DFT results

1. OH-terminated amorphous HfO₂ (6.7 groups/nm²) bearing Ru(dmbd)(CO)₂* formed from Ru(dmbd)(CO)₃ by CO elimination, reaction Ru(dmbd)(CO)2* + H2 → Ru(dmbd)(CO)(H2)* + CO, A = 1.19 nm² per cell: rev-vdW-DF2//r²SCAN+rVV10 (remark: not checked against measurements; one patch of a glass that a learned potential made; the precursor's own reaction is doubtful) desorption energy of the gaseous by-product 0.24 eV
2. wurtzite-type CoO(0001) surface with a bridging OH coverage of 5.7 nm⁻² (model of the native oxide of Co), reaction O-H* + Hf(NMe2)4 → O-Hf(NMe2)3* + HNMe2 (Hf(NMe2)4 = tetrakis(dimethylamido)hafnium) at a full inhibitor layer of 3-hexyne (bound by hexyne + H* → C6H11*; 2.8 per nm²), less one molecule per cell,, A = 1.40 nm² per cell: optB88-vdW//r²SCAN+rVV10 (remark: not checked against measurements; this method nearly closes the oxide's gap) energy change of reaction from isolated reactants to adsorbed products -2.28 eV
3. bare Ru(0001), reaction Ir(MeCp)(chd) → Ir(chd)* + MeCp* (Ir(MeCp)(chd) = (1,3-cyclohexadiene)(methylcyclopentadienyl)iridium), 1.01 nm² cell, gas at 10 Pa: transition-state theory on r²SCAN+rVV10 (remark: this method missed its lab check on sticking probabilities; a higher saddle may lie on the way; crowded by its periodic images; the adsorbed molecule has a nearly broken bond) log10 of the net rate per site in s⁻¹ at 150 °C, for this reaction in the absence of competing ones 4.1, log10 of the net rate per site in s⁻¹ at 250 °C, for this reaction in the absence of competing ones 4.1, log10 of the net rate per site in s⁻¹ at 350 °C, for this reaction in the absence of competing ones 4.0, log10 of the net rate per site in s⁻¹ at 450 °C, for this reaction in the absence of competing ones 3.9
4. low-cristobalite SiO₂(101) carrying 4.9 surface-bound Cl per nm², methoxo(methyl)bis(methylcyclopentadienyl)hafnium adsorbed, A = 1.63 nm² per cell: optB88-vdW//r²SCAN+rVV10 (remark: not checked against measurements) E_ads of the molecule (negative = bound) -0.87 eV
5. amorphous Al₂O₃ with 7.2 OH per 100 Å² of surface, Mo(CO)6 adsorbed on a full inhibitor layer of trimethoxy(phenyl)silane (bound by SiPh(OMe)3 + H* → SiC8H11O2* + CH4O; 1.8 per nm²), A = 1.11 nm², P = 10 Pa: transition-state theory on rev-vdW-DF2//r²SCAN+rVV10 (remark: not checked against measurements; one patch of a glass that a learned potential made; the slab has a lower form; with estimated vibrations) log10(equilibrium coverage) of the molecularly adsorbed species at 250 °C, as a fraction of sites and with reactions neglected -9.1
6. Si(110), with one H on each top Si atom, reaction Si3H8 → SiH(SiH3)2* + H* (opening one of the surface's Si-Si bonds), 1.25 nm² cell: ωB97M-V//r²SCAN+rVV10 (remark: r2SCAN+rVV10 missed its lab check on barriers) activation energy Ea referenced to the adsorbed state 2.87 eV, transition-state level, with the zero of energy at the separated reactants 2.43 eV
7. clean TiN(100), reaction C4H4N* + H2 → pyrrole + H* at a full inhibitor layer of pyrrole (bound by pyrrole → C4H4N* + ½ H2; 3.9 per nm²), A = 1.78 nm² per cell: rev-vdW-DF2//r²SCAN+rVV10 (remark: r2SCAN+rVV10 missed its lab check on layers' densities and losses; a lower path may exist; includes a rearrangement of the surface) activation energy Ea referenced to the adsorbed state 0.89 eV
8. MoF₆-reacted amorphous MoO₃ (4.1 OH/nm², molybdenum native-oxide model), i.e. after O-H* + MoF₆ → O-MoF₅* + HF, H2 adsorbed, A = 1.46 nm² per cell: transition-state theory on r²SCAN+rVV10 (remark: not checked against measurements; one patch of a glass that a learned potential made; the precursor's own reaction is doubtful) log10(ν_des / s⁻¹) for desorption of the intact molecule at 250 °C 12.5, log10[k_des,mol (s⁻¹)] at 150 °C 12.7, log10[k_des,mol (s⁻¹)] at 250 °C 12.6, log10[k_des,mol (s⁻¹)] at 350 °C 12.6, log10[k_des,mol (s⁻¹)] at 450 °C 12.6
9. clean W(110) surface, MoF6 adsorbed on a full inhibitor layer of butanethiol (bound by BuSH → C4H9S* + ½ H2; 6.1 per nm²), less one molecule per cell,, A = 1.48 nm² per cell: transition-state theory on r²SCAN+rVV10 (remark: not checked against measurements; the inhibitors move aside, over an unknown barrier; the reference layer relaxed to a lower form; with estimated vibrations) Ea(molecular desorption, 400 °C) in the Arrhenius rate law 3.54 eV, log10(ν_des / s⁻¹) for desorption of the intact molecule at 400 °C 16.6, log10[k_des,mol (s⁻¹)] at 250 °C -17.5, log10[k_des,mol (s⁻¹)] at 400 °C -9.9, log10[k_des,mol (s⁻¹)] at 550 °C -5.1
10. disordered RuO₂ adlayer on Ru(0001) with surface OH coverage of 3.8 per nm² (model of native RuOx on Ru), reaction O-H* + Ru(tmm)(CO)3 → O-Ru(CO)3(tmm·H)* (Ru(tmm)(CO)3 = tricarbonyl(trimethylenemethane)ruthenium) at a full inhibitor layer of acetylacetone (enol) (bound by Hacac + OH* → C5H7O2* + H2O; 2.5 per nm²), less one molecule per cell,, A = 1.57 nm², P = 10 Pa: transition-state theory on optB88-vdW//r²SCAN+rVV10 (remark: not checked against measurements; from a constrained structure, not a true saddle; its electronic state is in doubt; one patch of a glass that a learned potential made; the product can fall back, so it assumes a further step that takes 1 s; the true top may be higher; with estimated vibrations) log10 of the net rate per site in s⁻¹ at 150 °C, for this reaction in the absence of competing ones -5.4, log10 of the net rate per site in s⁻¹ at 250 °C, for this reaction in the absence of competing ones -7.1, log10 of the net rate per site in s⁻¹ at 350 °C, for this reaction in the absence of competing ones -8.2
11. OH-covered Cu₂O(100) (5.6 bridging OH per nm²), a model for native Cu oxide, bis(ethylcyclopentadienyl)ruthenium adsorbed on a full inhibitor layer of 3-hexyne (bound by hexyne + H* → C6H11*; 2.8 per nm²), A = 1.43 nm², P = 10 Pa: transition-state theory on optB88-vdW//r²SCAN+rVV10 (remark: not checked against measurements; with estimated vibrations) log10(equilibrium coverage) of the molecularly adsorbed species at 250 °C, as a fraction of sites and with reactions neglected -6.2
12. hydroxylated wurtzite ZnO(0001) (5.6 bridging OH/nm²), reaction O-[C3H9Si]* + MoO2Cl2 → O-MoOCl2(O[C3H9Si])* at a full inhibitor layer of (dimethylamino)trimethylsilane (bound by SiMe3(NMe2) + H* → SiC3H9* + C2H7N; 2.8 per nm²), less one molecule per cell,, A = 1.44 nm², P = 10 Pa: transition-state theory on HSE06-D3(BJ)//r²SCAN+rVV10 (remark: not checked against measurements; an unconfirmed saddle; other bonds change too; the polar slab has an unscreened field; with estimated vibrations) log10 of the rate constant from the adsorbed state in s⁻¹ at 400 °C -5.3